1. trigonal Mg2SSe (No. 156): PET-OMat-S (machine-learned potential) volume per atom 25.0 Å^3/atom
2. Mg8S7Se (P3m1), +1% uniaxial strain along [0001]: PET-OMat-S (machine-learned potential) energy difference ΔE with respect to the unstrained lattice 0.490 meV per atom, uniaxial stress σ (positive in tension) 0.683 GPa
3. rhombohedral HgPbSeTe (No. 160), under 1.5 GPa pressure: r2SCAN (V − V0)/V0 -6.315 %
4. Ca2PF (P-3m1): PBE+D3(BJ) volume per atom 22.1 Å^3/atom